First-principles data

We ran HSE06 on a complex of a Ca substitutional on Al and a Ge substitutional on Al in wurtzite aluminum nitride (charge -1, spin 1/2, about C1 symmetry, nucleus: N with 3 Al at 1.87 to 1.89 Å and 1 Ge at 2.01 Å, 2.01 Å from the atom with the most spin) (remark: this charge is never the stable one) and found that its ¹⁴N isotropic hyperfine coupling constant is 66.3 MHz, its nitrogen-14 anisotropic hyperfine parameter (A∥ − a)/2 is 5.11 MHz, its quadrupolar coupling constant CQ for nitrogen-14 is 1.46 MHz, its quadrupole asymmetry parameter is 0.31, its Voronoi atomic spin population ρ is 0.122 electrons and its s-orbital spin population in the atom's PAW sphere is 0.022 electrons.
When a complex of an O substitutional on N and an O substitutional on N in h-boron nitride [No. 194] (at the measured lattice, charge +1, spin 1/2, about Cs symmetry, nucleus: N with 3 B at 1.44 to 1.46 Å, 1.46 Å from the atom with the most spin) is calculated with HSE06, the ¹⁴N isotropic hyperfine coupling constant is 9.73 MHz, the nitrogen-14 anisotropic hyperfine parameter (A∥ − a)/2 is 1.93 MHz, the quadrupolar coupling constant CQ for nitrogen-14 is -0.80 MHz, the quadrupole asymmetry parameter is 0.68, the Voronoi atomic spin population ρ is 0.035 electrons and the s-orbital spin population in the atom's PAW sphere is 0.003 electrons.
We ran DD-PBE0 on HSE06 geometries on a complex of a Mn substitutional on Ga and the N vacancy in wurtzite gallium nitride [No. 186] (charge 0, spin 5/2, about Cs symmetry, nucleus: N with 4 Ga at 1.94 to 1.97 Å, 3.16 Å from the atom with the most spin) and found that its ¹⁴N isotropic hyperfine coupling constant is 1.72 MHz, its nitrogen-14 anisotropic hyperfine parameter (A∥ − a)/2 is 0.36 MHz, its quadrupolar coupling constant CQ for nitrogen-14 is 0.73 MHz and its Voronoi atomic spin population ρ is 0.027 electrons.